Computed values

BaLa3Zn2 in P4mm was studied in AM05, where its formation energy equals -0.13 eV/atom.
Within r2SCAN+rVV10, CsInS2 in I4/mcm (remark: doubtful: it includes the strain energy of another functional's geometry) is found to have a formation energy of -1.19 eV/atom.
Within DFT-r2SCAN, ZrTi2NbN4 in P4/mmm, no. 123 is found to have a formation energy of -1.70 eV/atom.
hexagonal nickel monosulfide was studied in SCAN+rVV10, where its formation energy equals -0.40 eV/atom. In experiments on NiS (P63/mmc), the formation enthalpy is -92.8 kJ/mol (NiAs type, 298 K).
Within optB86b-vdW, Sc2MoZn in P4/mmm, no. 123 (remark: doubtful: it includes the strain energy of another functional's geometry) is found to have a formation energy of -0.07 eV/atom.
Au5AgZn in P4/mmm was studied in DFT-HSE06 (remark: doubtful: it includes the strain energy of another functional's geometry), where its formation energy equals -0.06 eV/atom.
Na2LiAu3C6 in R32, no. 155 was studied in WC (remark: doubtful: it includes the strain energy of another functional's geometry), where its formation energy equals 0.35 eV/atom.
Within DFT (LDA), ordered Cs0.5Li0.5GaS2 in I-4, no. 82 (remark: doubtful: it includes the strain energy of another functional's geometry) is found to have a formation energy of -0.98 eV/atom.
Within rMS-RPBEl, RhPt3 in Pmmm, no. 47 (remark: doubtful: it includes the strain energy of another functional's geometry) is found to have a formation energy of -0.01 eV/atom.
Within PET-MAD-S 1.6 (machine-learned potential), KNaGe2H6 in Pm (remark: doubtful: it relaxed to a cell whose proportions differ from the given one's by over 8%) is found to have a formation energy of -0.09 eV/atom.
AlGa2AsO7 in Cm was studied in r2SCAN+D3(BJ) (remark: doubtful: it includes the strain energy of another functional's geometry), where its formation energy equals -2.13 eV/atom.
Within SevenNet-l3i5 (machine-learned potential), ordered In0.8Ga0.2As0.8Sb0.2 in R3m, no. 160 is found to have a formation energy of -0.20 eV/atom.
delafossite PdCoO2 in R-3m was studied in RPA@r2SCAN, where its formation energy equals -0.95 eV/atom.
Within PET-OMAD-S (machine-learned potential), MgHg2S3 in P3m1 is found to have a formation energy of -0.60 eV/atom.
Within DFT (LDA), Ta2VPt in P4/mmm, no. 123 is found to have a formation energy of -0.32 eV/atom.
Within SevenNet-l3i5+D3(BJ) (machine-learned potential), As2SSe2 in R-3m is found to have a formation energy of -0.17 eV/atom.
Within DFT-r2SCAN, YScNi4Ga2 in P-6m2, no. 187 is found to have a formation energy of -0.57 eV/atom.
Within OFR2, SrMgGaGe2 in I-4m2 is found to have a formation energy of -0.42 eV/atom.
Within TM, Y3Ni2O6 in I4/mmm, no. 139 (remark: doubtful: it includes the strain energy of another functional's geometry) is found to have a formation energy of -2.67 eV/atom.
Within DFT-r2SCAN, Ga5N2AsSb2 in R3m, no. 160 is found to have a formation energy of 0.05 eV/atom.
YTi2InC in P4/mmm, no. 123 was studied in RPA@r2SCAN, where its formation energy equals -0.49 eV/atom.
Within r2SCAN+D3(BJ)-ATM, Na2LiInCl6 in R3, no. 146 is found to have a formation energy of -1.86 eV/atom.
Ba3Hf3Sb2P4 in P-1, no. 2 was studied in DFT-HSE06, where its formation energy equals -1.11 eV/atom.
Al3Ni2 in Immm, no. 71 was studied in DFT-r2SCAN, where its formation energy equals -0.36 eV/atom. In experiments on Al3Ni2 (δ, P-3m1), the formation enthalpy is -282.6 kJ/mol, or -0.5858 eV/atom.
Within DFT-r2SCAN, ZrPd3B in Pm-3m, no. 221 is found to have a formation energy of -0.33 eV/atom.
Within TM, TaGeAs in I4mm, no. 107 is found to have a formation energy of -0.41 eV/atom.
Within r2SCAN-L, Mg4LaAg in P4/mmm, no. 123 is found to have a formation energy of -0.10 eV/atom.
Within DFT-r2SCAN, ordered Cs0.25Rb0.75AsH in P1, no. 1 is found to have a formation energy of -0.39 eV/atom.
ordered In0.25Ga0.75As0.5Sb0.25P0.25 in Pm, no. 6 was studied in DFT-PBEsol, where its formation energy equals -0.20 eV/atom.
Within DFT-PBEsol, WAlS4 in P21/c is found to have a formation energy of -0.64 eV/atom.
CoNi3Si8 in Cmmm was studied in DFT-r2SCAN, where its formation energy equals -0.40 eV/atom.
LaY2CuO6 in Pm, no. 6 was studied in r2SCAN+D3(BJ) (remark: doubtful: it includes the strain energy of another functional's geometry), where its formation energy equals -3.04 eV/atom.